Computed values

Task: estimate the PBEsol on HSE06 geometries result for a vacancy–Sc defect pair (Va<sub>N</sub>–Sc<sub>Ga</sub>) in wurtzite GaN (P6<sub>3</sub>mc, no. 186) (charge -1, spin 1, about Cs symmetry, nucleus: Ga with 4 N at 1.94 to 1.95 Å, 5.08 Å from the atom with the most spin) (remark: the ground state is unsure; the isotropic part lacks core polarization).
Answer: A<sub>iso</sub>(⁶⁹Ga) 45.5 MHz and dipolar hyperfine coupling T(⁶⁹Ga) (A∥ = A<sub>iso</sub> + 2T) 2.46 MHz